PBEsol ΔSCF on r²SCAN+rVV10 geometries gives a C atom (in C2H6Al; bonded to 3 H and Al; C-Al 1.95 Å) of the adsorbed product of the step AlMe3 → AlMe2* + Me* on pristine GaAs(110) (coverage 0.74 per nm²) (remark: its lab check passed, but had no case like this; the product may have lower forms) a core-level C 1s binding energy (from the vacuum level of the adsorbate-free surface, calibrated to one measured line) of 288.38 eV.
binary-encounter-Bethe (BEB) theory on G0W0 levels//ωB97X-D3(BJ) gives gaseous Ti(OiPr)2 (name: diisopropoxotitanium) (remark: not checked against measurements) a total electron-impact ionization cross section at 50 eV of 24.3 Å², a total electron-impact ionization cross section at 70 eV of 25.8 Å², a total electron-impact ionization cross section at 100 eV of 25.3 Å², a total electron-impact ionization cross section at 200 eV of 20.4 Å², a total electron-impact ionization cross section at 500 eV of 12.1 Å² and a total electron-impact ionization cross section at 1000 eV of 7.39 Å².